First-principles data

r²SCAN predicts that RuCuZnAl (#47) has a volume of 12.9 Å³ per atom.

r2SCAN+U gives Na2CuV2O4F6·2H2O (#14) a site moments (Cu) of 0.75 μB.

HSE predicts that α-MnCl2·4H2O has a calculated least direct gap of 5.38 eV.

r2SCAN+U gives Na2BaFeV2O8 (#12) a formation energy of -2.47 eV per atom.

r²SCAN predicts that Mn2Au (#139) has an interband ε2 (3 eV) of 13 and an interband ε2 (5 eV) of 6.1.

r²SCAN predicts that Ti4Al3 (P6/mmm) has a volume of 16.2 Å³ per atom.

r2SCAN+rVV10 gives Y3SBr7 (P3m1) a hole mass (in the ab plane) of 5.2 m_e and a hole mass (along c) of 0.87 m_e.

r2SCAN+rVV10 gives Rb2Tm2ZrS6 (#12) a formation energy of -2.10 eV per atom.